Computed values

We ran MACE-MPA-0 (machine-learned potential) on HfZnO₃ (R-3) and found that its volume per atom is 11.9 Å^3/atom.
We ran DFT (LDA) on PbCoFeCr (F-43m) (in the CrFeCoGe lattice) and found that its magnetization M is 0.76 μ_B/atom.
We ran DFT-PBEsol on NbLu₂PO₈ (P-42m) and found that its conduction-band effective mass is 2.20 m_e.
When CdI2-type vanadium(IV) telluride is calculated with HSE06+D3(BJ), the density of states N(E) averaged over approximately EF ± 0.4 eV is 0.380 states/eV per atom, the spin polarization P close to the Fermi level is 38.76 % and the maximum atom-resolved spin moment is 1.841 Bohr magnetons.
When Pt₂Ta (Cmcm) is calculated with DFT-PBEsol, the density of states N(E) averaged over approximately EF ± 0.4 eV is 0.472 states/eV per atom.
We ran DFT (r2SCAN) on MgBi2O6 (P42/mnm) (-0.5% biaxial strain in the (001) plane) (remark: doubtful) and found that its lowest ω_opt(Γ) (< 0 if imaginary) is 61.90 cm^-1.
When Ga₂Ba (Fd-3m) is calculated with DFT (r2SCAN), the enthalpy of formation is -0.42 eV atom⁻¹.
When Al2BP3 (P3m1) (-0.5% biaxial strain in the (0001) plane) is calculated with vdW-DF-cx, the E(ε) − E(0) is 0.558 meV/atom and the mean in-plane normal stress in the tension-positive convention is -0.984 GPa.
We ran hybrid DFT (HSE06) on Ba2AsTaO6 (Fm-3m) and found that its enthalpy of formation is -2.54 eV atom⁻¹.
When TiBa₃Se₅ (I4/mcm) is calculated with DFT-PBEsol, the conduction-band effective mass is 1.84 m_e.
When ZnBaAsI (R-3m) is calculated with HSE06+D3, the crystal density is 5.129 g/cm3, the mean nearest-neighbour distance is 2.942 Å, the unit-cell parameter a is 4.438 Å, the unit-cell edge length c is 46.07 Å and the average of the 6 shortest interatomic distances from the Ba site is 3.324 Å.
We ran DFT (r2SCAN) on MoTa₇ (Cmmm) (-0.8% (010) biaxial strain) and found that its volume per atom is 17.6 Å^3/atom.
When Al₂Ru (Fddd) (+1% (100) biaxial strain) is calculated with MACE-MPA-0 (machine-learned potential) (remark: without LO-TO splitting), the maximum zone-center phonon frequency (no LO-TO splitting) is 364 cm^-1.
We ran HSE06+D3 on AlInTe₃ (P2₁/m) (applied [010]–[001] shear of +3.6%) and found that its lowest ω_opt(Γ) (< 0 if imaginary) is 15.20 cm^-1.
As measured, HfS2 (P-3m1) has a band gap of 1.96 eV (indirect). We ran GW (G0W0 from HSE06) on 1T-HfS2 (P-3m1) and found that its calculated E_gap is 2.15 eV.
We ran MACE-MPA-0 (machine-learned potential) on Hg4CdSe4Te (Imm2) and found that its Voigt–Reuss–Hill shear modulus is 13.48 GPa, its VRH-averaged elastic modulus E is 36.22 GPa, its isotropic Poisson ratio (VRH) is 0.344, its polycrystalline longitudinal sound velocity is 2.839 km/s, its transverse elastic wave velocity in the polycrystal is 1.386 km/s and its Debye temperature (elastic) is 145.8 K.